Calculated properties

Task: estimate the r2SCAN meta-GGA result for monoclinic YbTaH<sub>7</sub> (P2<sub>1</sub>/m).
Answer: enthalpy of formation -0.35 eV atom⁻¹

Q: What does r2SCAN meta-GGA give for hexagonal Ta<sub>2</sub>AuAl<sub>3</sub> (P6<sub>3</sub>/mmc)?
A: The interband imaginary permittivity ε″ at 0.5 eV is 46, the interband imaginary permittivity ε″ at 0.75 eV is 45, the interband imaginary permittivity ε″ at 1 eV is 35, the interband imaginary permittivity ε″ at 1.25 eV is 31, the interband imaginary permittivity ε″ at 1.5 eV is 22 and the interband imaginary permittivity ε″ at 2 eV is 23.